HSE gives the Ga_In defect in bixbyite In2O3 (Ia-3) (In position of site symmetry S6, charge state 0) an on-site force constant of Ga (softest direction) of 9.0 eV/Å², an on-site force constant of Ga (intermediate direction) of 13.4 eV/Å² and an on-site force constant of Ga (stiffest direction) of 13.4 eV/Å².
GGA-PBEsol gives the Ga_Ge defect in Ge (charge state -1) (remark: the host's gap nearly or wholly closes in this functional) an on-site force constant of Ga (in any direction) of 9.7 eV/Å².
GGA-PBEsol gives the Ga_Zr defect in m-ZrO2 (charge state -1) an on-site force constant of Ga (softest direction) of 9.0 eV/Å², an on-site force constant of Ga (intermediate direction) of 10.6 eV/Å² and an on-site force constant of Ga (stiffest direction) of 14.1 eV/Å².
r²SCAN gives the Ga_Al defect in AlAs (charge-neutral) an on-site force constant of Ga (in any direction) of 9.3 eV/Å².
HSE predicts that Ga on B's site in zinc-blende BP (F-43m) (neutral) has an on-site force constant of Ga (in any direction) of 20.4 eV/Å².
HSE predicts that the Ga_Si defect in β-Si3N4 (charge state -1) (remark: its small supercell probably lowers the symmetry) has an on-site force constant of Ga (softest direction) of 21.6 eV/Å², an on-site force constant of Ga (intermediate direction) of 24.0 eV/Å² and an on-site force constant of Ga (stiffest direction) of 27.5 eV/Å².
HSE predicts that the Ga_Al defect in α-Al2O3 (q = -2, Ga displaced from the lattice site after relaxation) has an on-site force constant of Ga (softest direction) of 5.0 eV/Å², an on-site force constant of Ga (intermediate direction) of 12.0 eV/Å² and an on-site force constant of Ga (stiffest direction) of 12.0 eV/Å².
r²SCAN gives the Ga_B defect in BN (F-43m) (charge-neutral) an on-site force constant of Ga (in any direction) of 38.2 eV/Å².
r²SCAN predicts that monoclinic Ga2O3 (Ga octahedral site) has an on-site force constant of Ga (softest direction) of 13.7 eV/Å², an on-site force constant of Ga (intermediate direction) of 18.4 eV/Å² and an on-site force constant of Ga (stiffest direction) of 19.8 eV/Å².
GGA-PBEsol predicts that the Ga_Sn defect in rutile SnO2 (P42/mnm) (charge state -1) has an on-site force constant of Ga (softest direction) of 10.2 eV/Å², an on-site force constant of Ga (intermediate direction) of 10.4 eV/Å² and an on-site force constant of Ga (stiffest direction) of 17.2 eV/Å².
HSE gives the Ga_Al defect in AlSb (charge-neutral) an on-site force constant of Ga (in any direction) of 8.0 eV/Å².
r²SCAN predicts that the Ga_Si defect in Si (charge state -1) has an on-site force constant of Ga (in any direction) of 11.3 eV/Å².